First-principles data

Crystal & Case & Method & Remark & Result \\
\hline
clean, distorted cubic TaN(100) surface & surface Ta atom (bonded to 4 N, and to P of the adsorbate; 0.7 Å below the adsorbate-free surface's top heavy atom; one of 2 alike) beside reacted PCl3 (split into P (on N and Ta) and 3 × Cl (on Ta)), coverage 0.65 × 10¹⁴ cm⁻² & r2SCAN+rVV10 & the thin slab distorts; the surface is metastable, as it has a lower form; other products may be lower & shortest bond length Ta-N 2.18 Å; longest bond length Ta-N 2.26 Å; bond length Ta-P (to the adsorbate) 2.49 Å \\
reaction ZrCl₄* + AlH₃* → AlH₃Cl* + ZrCl₃* on Al-terminated D023-ZrAl₃(110) & - & rev-vdW-DF2 & this method missed its lab check & activation barrier from the separately adsorbed reactants 1.21 eV \\
adatom of tungsten on the C11b-phase WSi₂(110) surface terminated by both Si and W atoms & unreconstructed & DFT (r2SCAN) & not checked against measurements; its lowest form is W on Si's site plus Si adatom; uses lower magnetic states in which it wasn't relaxed; this ideal face wouldn't be stable in equilibrium & Vineyard attempt frequency (along [-110]) 2.7 THz; magnitude of the saddle's imaginary frequency (along [-110]) 1.0 THz \\
BP (F-43m) with 6.25% of the B atoms replaced by C (2.7×10²¹ cm⁻³) & periodically doped with neutral impurities, r2SCAN cell parameters from before doping, excluding SOC & TASK on r2SCAN geometries & not checked against measurements & dopant scattering potential for electrons (rms matrix element times cell volume, between states 1.39 Å⁻¹ apart and 0.10 eV from the band edge) 70 eV Å³ \\
unsupported 5-cation-layer Hf₀.₅Zr₀.₅O₂ (101) slab cleaved from the tetragonal P42/nmc phase & indices based on a 3.6 × 3.6 × 5.2 Å unit cell, layered Hf/Zr ordering, 2 adsorbed H₂O per face, 45 Å² surface cell & PBEsol on r2SCAN+rVV10 geometries & not checked against measurements; it may have no barrier to the lower form; sensitive to the arrangement of H; only metastable & magnitude of the difference between its faces' vacuum levels 0.16 eV \\
(101)-oriented SiO₂ in the alpha-cristobalite phase with 4.9 surface Cl atoms per nm² & etch step (*O)3SiCl + HF(g) + HF(g) → (*O)2SiClF + *OH + HF(g) (HF breaking the Si-O back bond, with a second HF as the proton's relay), 1.63 nm² surface cell & HSE06-D3(BJ)//r2SCAN+rVV10 & not checked against measurements & co-adsorption energy of both molecules before reaction (negative if bound) -0.52 eV; reaction energy (from the separated reactants to the separated products) 0.63 eV; reaction energy (from the separated reactants to the separated products, at the best site found) -0.22 eV; reaction energy (from the separated reactants to the adsorbed products, before desorption) 0.48 eV \\
hydrogen-free diamond(100) (2×1) symmetric-dimer surface & surface C atom (bonded to 3 C, and to S of the adsorbate; 0.1 Å above the adsorbate-free surface's top heavy atom) beside reacted EtSH (split into C2H5S (on C) and H (on C)), coverage 0.99 × 10¹⁴ cm⁻² & r2SCAN+rVV10 & other products may be lower & shortest bond length C-C 1.53 Å; longest bond length C-C 1.63 Å; bond length C-S (to the adsorbate) 1.82 Å \\
S in fcc Ir: grain-boundary diffusion, Σ9 (221)[11̄0] symmetric tilt & - & RPBE & the same calculation in r2SCAN missed its lab check & energy of the substitutional S above the most stable state of S there 0.00 eV; energy of the pair of substitutional S and a vacancy on Ir sites above the most stable state of S there 0.53 eV; energy of the S interstitial or interstitialcy above the most stable state of S there 0.17 eV \\
amorphous In-Ga-Zn oxide (In:Ga:Zn = 5:1:3) & O atom (bonded to 3 In and 1 Zn; 2.77 Å from the defect) at an O vacancy holding one H (charge -1; as H on metal; the missing O was bonded to 3 In and 1 Zn; nearest metals In at 1.6 Å, In at 2.0 Å, Zn at 2.1 Å, In at 2.7 Å and In at 3.4 Å) & LAK on r2SCAN geometries & such values missed their lab check; a learned potential made the glass; it may ionize in a larger cell; metals trap two of the electrons, and in HSE06 such forms are almost never as stable as charge +1; the sign means little, as η is near 1 & quadrupole coupling C_Q of ¹⁷O -2.44 MHz \\
heteroepitaxial Si₀.₅Ge₀.₅ on Si(001) constrained to the substrate's in-plane lattice constant & Ge atom (bonded to 2 Si at 2.41 to 2.53 Å and 1 Ge at 2.45 Å; 2.1 Å from the defect's centre; 6.3 Å into the Si0.5Ge0.5 from the interface) at a Ge vacancy (charge 0; 7.8 Å into the Si0.5Ge0.5 from the interface) in a stack & r2SCAN ΔSCF on HSE06 geometries & atoms' shifts narrowly missed their lab check; one small model of the interface & core-level Ge 2p binding-energy shift (relative to the same atom without the defect) -0.23 eV \\
amorphous HfO2 with 6.7 OH per nm² & Cl atom (in Cl3Ge; bonded to Ge; one of 3 alike) of reacted GeCl4 (split into Cl3Ge (on O) and Cl (on Hf)), coverage 0.84 per nm² & PBEsol ΔSCF on r2SCAN+rVV10 geometries & not checked against measurements; one small patch, and a learned potential made the glass; other products may be lower & core-level Cl 2p3/2 binding-energy shift (relative to Cl bonded to Ge in gaseous GeCl4) -1.88 eV \\
amorphous Ga-Zn-O with Ga:Zn = 1:2 & Ga atom (neighbours O at 1.87, 1.89, 1.95 and 2.12 Å; H at 1.73 Å; nearest metal Zn at 2.69 Å; 1.73 Å from the defect) at an O vacancy holding one H (charge +1; as H on metal; the missing O was bonded to 2 Ga and 1 Zn; nearest metals Zn at 1.9 Å, Ga at 2.0 Å, Ga at 2.4 Å, Zn at 3.2 Å and Ga at 3.3 Å) & DFT (r2SCAN) & such values missed their lab check; a learned potential made the glass & quadrupole coupling C_Q of ⁷¹Ga -24.8 MHz; field-gradient asymmetry η 0.47 \\
amorphous In-Ga-O with In:Ga = 1:1 & H atom (neighbours Ga at 1.60 Å (which has 3 O); nearest O at 2.67 and 2.68 Å) at an O vacancy holding one H (charge 0; as H on metal; the missing O was bonded to 1 In and 2 Ga; nearest metals Ga at 2.0 Å, Ga at 2.3 Å, In at 2.4 Å, In at 2.7 Å and In at 3.5 Å) & DFT (r2SCAN) & a learned potential made the glass; this form is never the stable one in HSE06 & net s spin on the atom (in its PAW sphere) 0.014 electrons \\
Mo(110) with half a monolayer of O adsorbed at three-fold hollows in a (2×1) pattern & C atom (bonded to 2 H and 2 C; one of 2 alike) of intact adsorbed tricarbonyl(1,3-cyclohexadiene)ruthenium, coverage 0.89 × 10¹⁴ cm⁻² & r2SCAN on r2SCAN+rVV10 geometries & a bond of the surface opens & Bader charge of C (ground state) 0.05 e \\
Ge(100)-p(2×2) (clean, buckled dimers) & band of the skeletal bend at N bonded to two C and Ge (mixed with the skeletal bend at Ge bonded to three Ge and N; one mode per cell) at the reacting site after the step Hf(NEtMe)4 → Hf(NEtMe)3* + NEtMe*, cell area 1.3 nm² & rev-vdW-DF2 & not checked against measurements; the product may have lower forms & infrared intensity (per cell, field normal to the surface) 0.3 km/mol \\
amorphous InGaZnO₄ quenched at 270 K/ps & O atom (bonded to 1 Ga and 2 Zn; to 1 Ga and 3 Zn without the defect; 2.72 Å from the defect) at an O vacancy with one H 3.6 Å away (charge -1; as H on metal; the missing O was bonded to 2 In and 1 Ga; the metals nearest to the vacant site are Zn at 1.5 Å, In at 1.9 Å, Zn at 2.1 Å, Zn at 2.6 Å and Ga at 3.0 Å) & HSE06 on r2SCAN geometries & such values missed their lab check; a learned potential made the glass; metals trap two of the electrons, and in HSE06 such forms are almost never as stable as charge +1; includes a lasting rearrangement of the glass & quadrupole coupling C_Q of ¹⁷O 5.53 MHz \\